tetragonal Hf2ZrTiO8 [P-42m], (001) in-plane biaxial strain of -4.5%, no out-of-plane cell relaxation / DFT (PBE) / average in-plane stress (σ_xx + σ_yy)/2 (tensile > 0): -30.13 GPa
monoclinic SnGe3Si12 [Cm], (100) in-plane biaxial strain of +2.4%, no out-of-plane cell relaxation / DFT (PBEsol) / average in-plane stress (σ_xx + σ_yy)/2 (tensile > 0): 4.392 GPa
CsSnBrI2 perovskite [P4/mmm], (001) in-plane biaxial strain of +1.5%, no out-of-plane cell relaxation / r2SCAN meta-GGA / average in-plane stress (σ_xx + σ_yy)/2 (tensile > 0): 0.663 GPa
GaAlSb2 [C2/m], +1% biaxial strain in the (001) plane / DFT (PBE) / average in-plane stress (σ_xx + σ_yy)/2 (tensile > 0): 1.124 GPa